According to the study of adsorption in BEEF-vdW (on RPBE's structures), the (011) surface of YCu2 (Imma) has a BEEF-vdW error estimate for E_ads(O) of 0.34 eV. At the the study of adsorption in BEEF-vdW (on RPBE's structures) level, the (100) surface of rock-salt ScN (Fm-3m) shows a BEEF-vdW error estimate for E_ads(O) of 0.14 eV.